DFT results

r2SCAN+U gives triclinic Mn7Sb(PO4)12 [No. 1] a theoretical band gap of 0.00 eV.
r2SCAN predicts that LuMoO4Br [P-1] has an E_form of -2.60 eV/atom.
r2SCAN+rVV10 gives monoclinic C14H8I2 [No. 15] an I-site V_zz of 111 ×10²¹ V/m², a (V_xx − V_yy)/V_zz at the I site of 0.15, an absolute value of eQV_zz/h at the iodine nucleus of 1853 MHz and a highest pure quadrupole resonance frequency of iodine of 553 MHz.
r2SCAN predicts that Eu-151 Mossbauer data on orthorhombic europium rhenium hydride (EuReH9) [No. 63] has a δ(Eu) relative to EuF3 of -14.3 mm/s, an electric quadrupole interaction parameter eQV_zz for europium of -6.68 mm/s, a Eu-site V_zz of -5.32 ×10²¹ V/m² and a (V_xx − V_yy)/V_zz at the Eu site of 0.66.
r2SCAN gives Ti5Fe7 [P-3m1] an E_form of -0.17 eV/atom.
r2SCAN+U predicts that Na3Fe(AsO4)(BO3) [P21/m] has a convex hull distance ΔE_hull of 27 meV atom⁻¹ and a ρ_calc of 3.36 g/cm^3.
r2SCAN shifted to the HSE06 gap predicts that YRhO3 [Cmcm] has a photon energy hν at the 1 per micron onset of direct absorption of 3.20 eV, a theoretical E_onset − E_g of 0.18 eV, a photon energy hν at the 10 per micron onset of direct absorption of 3.90 eV, a direct absorption coefficient at 589 nm of 0.00 per μm and a maximum theoretical PV efficiency for a 0.5-micrometer-thick absorber (direct absorption only) of 2.6 %.
r2SCAN predicts that monoclinic Fe16SiC4 [No. 12] has a Si-site V_zz of 1.38 ×10²¹ V/m², a (V_xx − V_yy)/V_zz at the Si site of 0.42, a C-site V_zz of 1.18 ×10²¹ V/m² and a (V_xx − V_yy)/V_zz at the C site of 0.17.
r2SCAN+U+rVV10 predicts that triclinic Fe2(NH3)10OCl4·8NH3 [No. 2] has a bulk modulus K of 15 GPa.
r2SCAN gives rhombohedral Ba2MgTe3O12 [No. 166] a mean Bader effective charge Q_B of Ba of 1.71 e, a mean Bader effective charge Q_B of Mg of 1.77 e, a mean Bader effective charge Q_B of Te of 3.46 e and a mean Bader effective charge Q_B of O of -1.30 e.
r2SCAN gives monoclinic strontium platinum gallium germanide (Sr2Pt6GaGe) [No. 12] an optical absorption per unit volume of a small spherical particle in water between 400 and 700 nm of 15 μm²/μm³ and an optical absorption per unit volume of a small spherical particle in water between 700 and 1350 nm of 6.1 μm²/μm³.
r2SCAN gives rhombohedral TlPb4Sb3O13 [No. 160] a volume per atom of 14.6 Å³ per atom.
r2SCAN gives monoclinic CsPdP4O12 [No. 4] a mean Bader effective charge Q_B of Cs of 0.94 e, a mean Bader effective charge Q_B of Pd of 1.49 e, a mean Bader effective charge Q_B of P of 3.86 e and a mean Bader effective charge Q_B of O of -1.49 e.
r2SCAN gives Ca3Pd8Ag [R3m] a density of states at the Fermi level of 0.54 per eV per atom.
Experimentally, TiO2 (anatase, I41/amd) has an electron mass of 1 m_e (smallest effective mass, slightly oxygen-deficient) and an electron mass of 1 m_e (single crystal). r2SCAN predicts that orthorhombic titanium oxide (TiO2) [No. 60] has an effective electron mass in the b direction of 0.90 mₑ, an electron effective mass along [100] of 2.4 mₑ and an electron effective mass along [001] of 11 mₑ.
r2SCAN+U predicts that monoclinic MgCo2(PO4)2 [No. 15] has a d_NN(P–O) of 1.49 angstrom, a d_NN(Co–O) of 1.93 angstrom and a d_NN(Mg–O) of 1.98 angstrom.
r2SCAN+rVV10 gives monoclinic La4SbAs2P [No. 10] an ε_2^inter(0.5 eV) of 9.2, an ε_2^inter(0.75 eV) of 11, an ε_2^inter(1 eV) of 10, an ε_2^inter(1.25 eV) of 9.2, an ε_2^inter(1.5 eV) of 9.3 and an ε_2^inter(2 eV) of 8.3.
HSE06 predicts that Ru2I5Cl [Amm2] has a theoretical smallest valence-to-conduction band separation at the same k-point of 0.80 eV, a bandgap calculated with spin–orbit coupling (SOC) of 0.80 eV and a theoretical direct gap E_g,dir with spin-orbit coupling included of 0.84 eV.
r2SCAN+rVV10 predicts that monoclinic KPrSiSe4 [No. 4] has a m*_DOS (electrons) of 2.1 mₑ, a N_C (300 K) of 7.7e+19 cm⁻³, an E_CB2 − E_CB1 of 0.42 eV, an effective mass of a hole (m*_h) of 0.83 mₑ, a valence band DOS mass of 2.3 mₑ and a N_v at room temperature of 8.7e+19 cm⁻³.
r2SCAN gives hexagonal hafnium manganese antimonide (Hf6MnSb2) [No. 189] a logarithmic volume derivative of the magnetic moment of 1.97 and an incompressibility K of 116 GPa.
r2SCAN shifted to the HSE06 gap predicts that rhombohedral magnesium zinc oxide (MgZnO2) [No. 166] has a photon energy hν at the 1 per micron onset of direct absorption of 5.06 eV, a theoretical E_onset − E_g of 0.58 eV, a photon energy hν at the 10 per micron onset of direct absorption of 5.57 eV, a direct absorption coefficient at 589 nm of 0.00 per μm and a maximum theoretical PV efficiency for a 0.5-micrometer-thick absorber (direct absorption only) of 0.0 %.
r2SCAN predicts that hexagonal LaZnAsN [No. 186] has an E_form of -0.87 eV/atom.
r2SCAN+rVV10 gives orthorhombic rubidium sodium silver selenide (Rb2NaAgSe2) [No. 72] an electron effective mass along [001] of 0.23 mₑ, an effective electron mass in the b direction of 0.24 mₑ and an electron effective mass along [100] of 0.24 mₑ.
HSE06 gives monoclinic rubidium neptunium sulfide (Rb2NpS3) [No. 12] a theoretical smallest valence-to-conduction band separation at the same k-point of 2.60 eV.